Computed values

Within r2SCAN meta-GGA, a Ga atom (bonded to 4 O; 3.14 Å from the defect) at interstitial H (charge -1; as H on metal; nearest metals Zn at 1.7 Å, Zn at 1.8 Å, Ga at 3.0 Å, Ga at 3.1 Å and Ga at 3.1 Å) in amorphous gallium-zinc oxide (1:1 Ga:Zn) (remark: not checked against measurements; a learned potential made the glass; usually not the lowest form at this charge; without the cell's charged background, about 0.2 eV higher per unit of positive charge; with the core hole its sign may differ) is found to have an initial-state Ga 1s binding-energy shift (relative to its element's mean in the defect-free film) of 0.14 eV and an initial-state Ga 1s binding-energy shift (relative to the same atom without the defect) of -0.08 eV.
Within r2SCAN meta-GGA, a Ga atom (bonded to 4 O; 3.55 Å from the defect) at an O vacancy holding two H (charge +2; as one H on metal and a hydroxyl; the missing O was bonded to 1 In, 1 Ga and 2 Zn; nearest metals Zn at 1.9 Å, Zn at 2.0 Å, Ga at 2.2 Å, In at 2.4 Å and Ga at 3.5 Å) in amorphous mixed oxide of indium, gallium and zinc in the atomic proportions 1:4:1 (remark: not checked against measurements; a learned potential made the glass; the structure isn't a minimum in HSE06; without the cell's charged background, about 0.2 eV higher per unit of positive charge; with the core hole its sign may differ) is found to have an initial-state Ga 1s binding-energy shift (relative to its element's mean in the defect-free film) of 0.10 eV and an initial-state Ga 1s binding-energy shift (relative to the same atom without the defect) of 0.14 eV.
A Ga atom (bonded to 4 O; 3.26 Å from the defect) at an O vacancy holding one H (charge +1; as H on metal; the missing O was bonded to 1 Ga and 2 Zn; nearest metals Ga at 1.8 Å, Zn at 1.9 Å, Zn at 2.1 Å, Zn at 2.9 Å and Ga at 3.3 Å) in amorphous In-Ga-Zn oxide (In:Ga:Zn = 2:1:3) was studied in r2SCAN meta-GGA (remark: not checked against measurements; a learned potential made the glass; without the cell's charged background, about 0.2 eV higher per unit of positive charge; with the core hole its sign may differ), where its initial-state Ga 1s binding-energy shift (relative to its element's mean in the defect-free film) equals 0.02 eV and its initial-state Ga 1s binding-energy shift (relative to the same atom without the defect) equals 0.18 eV.
A Ga atom (bonded to 5 O; 3.56 Å from the defect) at an O vacancy (charge +2; the missing O was bonded to 1 In, 2 Ga and 1 Zn; nearest metals Zn at 2.2 Å, Ga at 2.3 Å, Ga at 2.3 Å, In at 2.5 Å and Ga at 3.3 Å) in amorphous mixed oxide of indium, gallium and zinc in the atomic proportions 2:3:1 was studied in r2SCAN meta-GGA (remark: not checked against measurements; a learned potential made the glass; includes a lasting rearrangement of the glass; without the cell's charged background, about 0.2 eV higher per unit of positive charge; with the core hole its sign may differ), where its initial-state Ga 1s binding-energy shift (relative to its element's mean in the defect-free film) equals 0.22 eV and its initial-state Ga 1s binding-energy shift (relative to the same atom without the defect) equals 0.02 eV.
A Ga atom (bonded to 4 O; 1.61 Å from the defect) at an O vacancy (charge 0; the missing O was bonded to 3 Ga; nearest metals Ga at 1.6 Å, Ga at 2.5 Å, Zn at 2.6 Å, Ga at 2.6 Å and Ga at 3.3 Å) in amorphous mixed oxide of indium, gallium and zinc in the atomic proportions 1:3:2 was studied in r2SCAN meta-GGA (remark: not checked against measurements; a learned potential made the glass; with the core hole its sign may differ), where its initial-state Ga 1s binding-energy shift (relative to its element's mean in the defect-free film) equals 0.45 eV and its initial-state Ga 1s binding-energy shift (relative to the same atom without the defect) equals 0.48 eV.
Within r2SCAN meta-GGA, a Ga atom (with a share of the trapped electrons; neighbours O at 1.89, 1.89 and 1.93 Å; nearest metal Ga at 2.54 Å; 4.1 Å from the defect) at interstitial H (charge -1; as a hydroxyl; nearest metals Ga at 2.4 Å, Ga at 2.5 Å, Ga at 2.7 Å, Ga at 2.7 Å and Ga at 2.8 Å) in am-Ga2O3 (remark: not checked against measurements; a learned potential made the glass; metals trap two of the electrons; without the cell's charged background, about 0.2 eV higher per unit of positive charge; with the core hole its sign may differ) is found to have an initial-state Ga 1s binding-energy shift (relative to its element's mean in the defect-free film) of -0.55 eV and an initial-state Ga 1s binding-energy shift (relative to the same atom without the defect) of -0.49 eV.
Within r2SCAN meta-GGA, a Ga atom (bonded to 5 O; 3.62 Å from the defect) at an O vacancy with one H 2.2 Å away (charge -1; as H on metal; the missing O was bonded to 2 Ga and 1 Zn; the metals nearest to the vacant site are Ga at 1.2 Å, Zn at 1.9 Å, Ga at 2.4 Å, Ga at 2.7 Å and Zn at 3.1 Å) in amorphous gallium-zinc oxide (2:1 Ga:Zn) (remark: not checked against measurements; a learned potential made the glass; metals trap two of the electrons; without the cell's charged background, about 0.2 eV higher per unit of positive charge; with the core hole its sign may differ) is found to have an initial-state Ga 1s binding-energy shift (relative to its element's mean in the defect-free film) of 0.02 eV and an initial-state Ga 1s binding-energy shift (relative to the same atom without the defect) of -0.10 eV.
Within r2SCAN meta-GGA, a Ga atom (bonded to 4 O; 3.43 Å from the defect) at an O vacancy holding one H (charge -1; as H on metal; the missing O was bonded to 1 In, 1 Ga and 1 Zn; nearest metals Ga at 1.5 Å, In at 1.9 Å, Zn at 2.4 Å, Ga at 3.4 Å and Ga at 3.6 Å) in amorphous mixed oxide of indium, gallium and zinc in the atomic proportions 2:1:1 (remark: not checked against measurements; a learned potential made the glass; it may ionize in a larger cell; metals trap two of the electrons, and in HSE06 such forms are almost never as stable as charge +1; without the cell's charged background, about 0.2 eV higher per unit of positive charge; with the core hole its sign may differ) is found to have an initial-state Ga 1s binding-energy shift (relative to its element's mean in the defect-free film) of 0.10 eV and an initial-state Ga 1s binding-energy shift (relative to the same atom without the defect) of 0.01 eV.
Within r2SCAN meta-GGA, a Ga atom (bonded to 4 O; 3.46 Å from the defect) at an O vacancy holding one H (charge +1; as H on metal; the missing O was bonded to 3 Ga; nearest metals Ga at 1.7 Å, Ga at 1.8 Å, Ga at 2.6 Å, Ga at 3.3 Å and Ga at 3.4 Å) in amorphous Ga-Zn oxide (Ga:Zn = 5:1) (remark: not checked against measurements; a learned potential made the glass; includes a lasting rearrangement of the glass; without the cell's charged background, about 0.2 eV higher per unit of positive charge; with the core hole its sign may differ) is found to have an initial-state Ga 1s binding-energy shift (relative to its element's mean in the defect-free film) of 0.39 eV and an initial-state Ga 1s binding-energy shift (relative to the same atom without the defect) of -0.01 eV.
Within r2SCAN meta-GGA, a Ga atom (bonded to 4 O; 3.93 Å from the defect) at two interstitial H from a split H2 (charge 0; as one H on metal and a hydroxyl; the metals nearest to either H are Zn at 1.7 Å, Zn at 1.7 Å, Zn at 2.3 Å, Ga at 2.4 Å and Ga at 2.6 Å) in low-density a-InGaZnO4 model with ρ = 5.53 g·cm⁻³ (remark: not checked against measurements; a learned potential made the glass; with the core hole its sign may differ) is found to have an initial-state Ga 1s binding-energy shift (relative to its element's mean in the defect-free film) of -0.01 eV and an initial-state Ga 1s binding-energy shift (relative to the same atom without the defect) of -0.16 eV.
Within r2SCAN meta-GGA, a Ga atom (bonded to 4 O; 2.44 Å from the defect) at interstitial H (charge -1; as H on metal; nearest metals Zn at 1.7 Å, Ga at 1.9 Å, Zn at 2.1 Å, Ga at 2.4 Å and Zn at 2.9 Å) in amorphous mixed oxide of indium, gallium and zinc in the atomic proportions 1:3:6 (remark: not checked against measurements; a learned potential made the glass; usually not the lowest form at this charge; without the cell's charged background, about 0.2 eV higher per unit of positive charge; with the core hole its sign may differ) is found to have an initial-state Ga 1s binding-energy shift (relative to its element's mean in the defect-free film) of 0.07 eV and an initial-state Ga 1s binding-energy shift (relative to the same atom without the defect) of -0.01 eV.
Within r2SCAN meta-GGA, a Ga atom (bonded to 5 O; to 4 O without the defect; 3.47 Å from the defect) at an O vacancy holding two H (charge 0; as two H on metals; the missing O was bonded to 4 Zn; nearest metals Zn at 1.9 Å, Zn at 1.9 Å, Zn at 1.9 Å, Zn at 2.2 Å and Ga at 3.5 Å) in amorphous In-Ga-Zn oxide (In:Ga:Zn = 5:1:6) (remark: not checked against measurements; a learned potential made the glass; with the core hole its sign may differ) is found to have an initial-state Ga 1s binding-energy shift (relative to its element's mean in the defect-free film) of -0.29 eV and an initial-state Ga 1s binding-energy shift (relative to the same atom without the defect) of -0.11 eV.
Within r2SCAN meta-GGA, a Ga atom (bonded to 4 O; 2.79 Å from the defect) at interstitial H (charge -1; as a hydroxyl; nearest metals Ga at 2.4 Å, In at 2.7 Å, Ga at 2.8 Å, Ga at 3.0 Å and Ga at 3.0 Å) in amorphous In-Ga-Zn oxide (In:Ga:Zn = 3:2:1) (remark: not checked against measurements; a learned potential made the glass; metals trap two of the electrons, and in HSE06 such forms are almost never as stable as charge +1; without the cell's charged background, about 0.2 eV higher per unit of positive charge; with the core hole its sign may differ) is found to have an initial-state Ga 1s binding-energy shift (relative to its element's mean in the defect-free film) of 0.27 eV and an initial-state Ga 1s binding-energy shift (relative to the same atom without the defect) of 0.14 eV.
Within r2SCAN meta-GGA, a Ga atom (bonded to 4 O; 2.54 Å from the defect) at interstitial H (charge -1; as a hydroxyl; nearest metals Ga at 2.5 Å, Ga at 2.5 Å, Ga at 2.8 Å, In at 2.8 Å and In at 3.0 Å) in amorphous In-Ga-Zn oxide (In:Ga:Zn = 1:2:1) (remark: not checked against measurements; a learned potential made the glass; it may ionize in a larger cell; metals trap two of the electrons, and in HSE06 such forms are almost never as stable as charge +1; includes a lasting rearrangement of the glass; without the cell's charged background, about 0.2 eV higher per unit of positive charge; with the core hole its sign may differ) is found to have an initial-state Ga 1s binding-energy shift (relative to its element's mean in the defect-free film) of 0.25 eV and an initial-state Ga 1s binding-energy shift (relative to the same atom without the defect) of 0.20 eV.
Within r2SCAN meta-GGA, a Ga atom (neighbours O at 1.80, 1.82, 1.87 and 1.87 Å; nearest metal Zn at 3.03 Å) in amorphous mixed oxide of indium, gallium and zinc in the atomic proportions 10:1:1 (defect-free, quenched sample 6) (remark: not checked against measurements; a learned potential made the glass) is found to have an initial-state Ga 1s binding-energy shift (relative to its element's mean in the defect-free film) of -0.28 eV.
Within r2SCAN meta-GGA, a Ga atom (bonded to 5 O; 2.91 Å from the defect) at interstitial H (charge -1; as H on metal; nearest metals Ga at 1.8 Å, In at 1.9 Å, Ga at 2.5 Å, Ga at 2.9 Å and Ga at 3.1 Å) in amorphous indium-gallium oxide (2:1 In:Ga) (remark: not checked against measurements; a learned potential made the glass; usually not the lowest form at this charge; without the cell's charged background, about 0.2 eV higher per unit of positive charge; with the core hole its sign may differ) is found to have an initial-state Ga 1s binding-energy shift (relative to its element's mean in the defect-free film) of 0.39 eV and an initial-state Ga 1s binding-energy shift (relative to the same atom without the defect) of 0.14 eV.